Simulation summary

| Compound | Space group | Case | Theory | Remark | Result |
|---|---|---|---|---|---|
| MgF₂ | P4₂/mnm | rutile-type structure, in shear on (010) along [001], other stresses relaxed | RPBE | - | shear force per unit deformed area at 35.9% shear strain 11.0 GPa; shear force per unit deformed area at 36.8% shear strain 10.5 GPa; shear force per unit deformed area at 38.5% shear strain 8.92 GPa |
| BeSe | F-43m | in shear on (111) along [-1-12], other stresses relaxed | RPBE | - | shear force per unit deformed area at 1.4% shear strain 0.63 GPa; shear force per unit deformed area at 3.5% shear strain 1.62 GPa; shear force per unit deformed area at 7% shear strain 3.35 GPa; shear force per unit deformed area at 10.5% shear strain 5.17 GPa; shear force per unit deformed area at 14% shear strain 7.02 GPa; shear force per unit deformed area at 17.5% shear strain 8.83 GPa |
| AlN | P63mc | ordered alloy with Bi on 1 of 8 N sites, wurtzite structure, neutral Al8N7Bi cell of symmetry P3m1, in shear on (10-10) along [-12-10], other stresses relaxed | r2SCAN | - | shear force per unit deformed area at 1.4% shear strain 1.21 GPa; shear force per unit deformed area at 3.5% shear strain 3.00 GPa; shear force per unit deformed area at 7% shear strain 5.74 GPa; shear force per unit deformed area at 10.5% shear strain 7.89 GPa; shear force per unit deformed area at 12.2% shear strain 8.57 GPa; shear force per unit deformed area at 14% shear strain 8.86 GPa |
| Ru | Fm-3m | in shear on (111) along [-1-12], other stresses relaxed | r2SCAN | past the first instability in r2SCAN | shear force per unit deformed area at 10.5% shear strain 17.5 GPa; shear force per unit deformed area at 14% shear strain 23.1 GPa; shear force per unit deformed area at 17.5% shear strain 27.9 GPa; shear force per unit deformed area at 21% shear strain 31.3 GPa; shear force per unit deformed area at 24.5% shear strain 32.7 GPa; shear force per unit deformed area at 26.2% shear strain 32.4 GPa |